Calculated properties

Calculations on plumbic oxide (space group Fm-3m, no. 225) with RPA@r2SCAN yield an energy relative to the rutile structure of 101.8 meV/atom.